First-principles data

Calculations on the strontium aluminum germanide Sr₄Al₃Ge in Pmm2 with r2SCAN yield a C44 of 21.2 GPa, a C55 of 22.8 GPa and a C66 of 29.9 GPa.
Calculations on Ba₈As₅Br in I4̄ with r²SCAN+rVV10 yield an in-plane (ab) electron effective mass of 1.1 m_0 and an effective mass of electrons along the crystallographic c axis of 0.32 m_0.
Calculations on the thallium manganese chromium fluoride Tl₂MnCr₃F₁₂ in R3̄m with r²SCAN+U yield an atomic volume of 16.2 Å3/atom.
Calculations on Y7FeI12 in R-3 with r²SCAN+rVV10 shifted to the HSE06 gap yield a long-wavelength limit of the optical refractive index n_∞ of 2.72, an optical permittivity ε_opt of 7.42, a n(589 nm) of 2.59, a long-wavelength birefringence of 0.260, a birefringence value (Δn) at λ = 589 nm of 0.210 and a direct-transition absorption onset at α = 1 × 10⁴ cm⁻¹ of 0.62 eV.
Calculations on TiNb3Ga2N2 in P3m1 with r2SCAN yield a principal component of the electric field gradient at the titanium site of 1.43 ×10²¹ V/m², a η of the EFG at Ti of 0.00, a magnitude of C_Q(Ti) of 8.54 MHz and a maximum titanium nuclear quadrupole resonance (NQR) frequency of 1.83 MHz.
Calculations on Sr2LaNbO6 in P21/c with r2SCAN yield a number of 5d electrons per lanthanum atom in filled states of 1.2, a band center ε_5d − E_VBM of occupied La states of -2.13 eV, a number of 4f electrons per lanthanum atom in filled states of 0.3, a band center ε_4f − E_VBM of occupied La states of -1.09 eV, a number of 4d electrons per niobium atom in filled states of 2.5 and a band center ε_4d − E_VBM of occupied Nb states of -3.07 eV.
Calculations on intermetallic MgHfPt₂Al₂ in P3̄m1 with r2SCAN yield a Re ε_r at 633 nm wavelength of 2.0 and an imaginary part of the dielectric function at 633 nm of 15.
With r2SCAN, we obtain for Li8RhO6 in R-3 a spacing between the uppermost valence band and the next one of like spin of 0.09 eV.
With r2SCAN, we obtain for Pd4SnSb in C2/m an unscreened Drude plasma energy of 5.75 eV, a lowest bare plasma energy over all polarisations of 4.88 eV, a lowest plasmon frequency of 16.40 eV, a −ε′/ε″ (633 nm) of 0.30, a solar absorptance of an opaque sample of 36 % and a light transmittance τ_v of a 10 nm layer of 31 %.
Calculations on SrKAsCl₆ in P312 with r²SCAN+rVV10 yield a principal component of the electric field gradient at the potassium site of -0.031 ×10²¹ V/m², a η of the EFG at K of 0.00, a magnitude of C_Q(K) of 0.046 MHz, a maximum potassium nuclear quadrupole resonance (NQR) frequency of 0.023 MHz, a principal component of the electric field gradient at the strontium site of 3.67 ×10²¹ V/m² and a η of the EFG at Sr of 0.00.
With r2SCAN, we obtain for intermetallic TiPdCuAu in I4̄m2 a number of 3d electrons per titanium atom in filled states of 2.8, a band center ε_3d − E_F of occupied Ti states of -2.37 eV, a number of 4d electrons per palladium atom in filled states of 9.3, a band center ε_4d − E_F of occupied Pd states of -3.67 eV, a number of 3d electrons per copper atom in filled states of 9.7 and a band center ε_3d − E_F of occupied Cu states of -3.06 eV.
With r2SCAN, we obtain for ordered W₀.₃₇₅Mo₀.₆₂₅ in Im3̄m a reflectivity (450 nm) of 58 %, a reflectivity (550 nm) of 57 %, a reflectivity (633 nm) of 56 % and a reflectivity (650 nm) of 57 %.
With r2SCAN, we obtain for intermetallic V₂CrFe in Fm3̄m a magnetic moment on the vanadium atom of -1.47 μB, a magnetic moment on the chromium atom of 1.80 μB and a magnetic moment on the iron atom of 2.32 μB.
Calculations on SrPtZnGe2 in I-4m2 with r2SCAN yield a Sr 4d PDOS at E_F (states/eV/Sr atom) of 0.30, a Pt 5d PDOS at E_F (states/eV/Pt atom) of 0.33, a Zn 3d PDOS at E_F (states/eV/Zn atom) of 0.016, a Ge 4s PDOS at E_F (states/eV/Ge atom) of 0.045 and a Ge 4p PDOS at E_F (states/eV/Ge atom) of 0.37.
With r2SCAN, we obtain for the strontium palladium zinc germanide Sr₂PdZn₃Ge₄ in P4̄m2 a wavelength of the dip in reflectivity of 510 nm and a reflectivity at the bottom of the spectral dip of 43 %.
Calculations on Cr3(P2O7)2 in P-1 with r²SCAN+U yield a B_0 of 90 GPa.
Calculations on the silver gold gallium sulfide AgAuGa₂S₄ in I4̄ with r2SCAN yield a density of 5.57 g/cc.
With r²SCAN+rVV10, we obtain for K4ZrTe4 in P42/nmc an E(VB) − E(VB−1) of 0.09 eV.
Calculations on intermetallic La₃Ir₂In₃ in P6̄2m with r2SCAN yield a reflectivity (450 nm) of 45 %, a reflectivity (550 nm) of 60 %, a reflectivity (633 nm) of 61 % and a reflectivity (650 nm) of 61 %.
Calculations on the scandium tin phosphide Sc₆Sn₂P in P6̄2m with r2SCAN yield a number of 3p electrons per phosphorus atom in filled states of 4.1 and a band center ε_3p − E_F of occupied P states of -3.93 eV.
With r²SCAN + spin-orbit coupling, we obtain for SnBaSiSe₄ in P2₁/m a hole-band spin splitting of 0.00 meV, a valence-band spin-splitting coefficient α of 0.00 eV Å, a conduction-band spin splitting of 0.00 meV and a k-linear conduction-band spin-splitting coefficient of 0.00 eV Å.
With r2SCAN, we obtain for the sodium neptunium sulfide NaNpS₂ in I4₁/amd a Np-site μ_spin magnitude (incl. SOC) of 3.52 μB and a net spin magnetic moment including spin–orbit interaction of 3.87 μB per formula unit.
With r2SCAN, we obtain for Ta₃GeC in Cmcm an average QTAIM charge of Ta of 1.14 e, an average QTAIM charge of Ge of -1.40 e and an average QTAIM charge of C of -2.03 e.
Calculations on InSbSe in Pm with r²SCAN+rVV10 shifted to the HSE06 gap yield a long-wavelength limit of the optical refractive index n_∞ of 2.92, an optical permittivity ε_opt of 8.52, a n(589 nm) of 3.42, a long-wavelength birefringence of 0.199, a birefringence value (Δn) at λ = 589 nm of 0.397 and a direct-transition absorption onset at α = 1 × 10⁴ cm⁻¹ of 1.79 eV.
With HSE06, we obtain for FeCu₂OCl₂ in Cmc2₁ a calculated band gap of 2.49 eV.
Calculations on Ra₂NCl in R3̄m with r²SCAN+rVV10 shifted to the HSE06 gap yield a long-wavelength limit of the optical refractive index n_∞ of 2.20, an optical permittivity ε_opt of 4.83, a n(589 nm) of 2.37, a long-wavelength birefringence of 0.046, a birefringence value (Δn) at λ = 589 nm of 0.052 and a direct-transition absorption onset at α = 1 × 10⁴ cm⁻¹ of 2.60 eV.
Calculations on the silver manganese fluoride Ag₂MnF₈ in C2/m with r²SCAN+U yield a C11 of 123 GPa, a C12 of 17.8 GPa, a C13 of 17.8 GPa, a C22 of 119 GPa, a C23 of 45.4 GPa and a C33 of 75.0 GPa.
With r²SCAN shifted to the HSE06 gap, we obtain for the strontium niobium oxide SrNb₆O₁₆ in Amm2 an index of refraction for a-polarized light (589 nm) of 2.58, a refractive index n_b at 589 nm of 2.24 and a refractive index along the c axis at 589 nm of 2.32.
With r2SCAN, we obtain for YScPdCu in F-43m a formation energy per atom of -0.54 eV per atom.
Calculations on tetragonal silver tantalate with r2SCAN yield a Pugh's ratio B/G of 1.92, a longitudinal wave speed c_L of 5.93 km s⁻¹, a v_t of 3.29 km s⁻¹, an average sound speed v_avg of 3.66 km s⁻¹, a θ_D of 474 K and a minimum phonon thermal conductivity of 1.3 W m⁻¹ K⁻¹.
Calculations on intermetallic Mg₈PdCu₂ in Immm with r2SCAN yield a wavelength of the dip in reflectivity of 670 nm and a reflectivity at the bottom of the spectral dip of 61 %.
Calculations on C₅H₄BrCl₂CuN in C2/c with r²SCAN+rVV10 yield a shear elastic modulus of 3.7 GPa, an elastic modulus of 10.2 GPa, a Poisson ratio (ν) of 0.38, a density of 2.36 g/cc, a bulk modulus −V(∂P/∂V) of 13.5 GPa and an A_U of 8.5.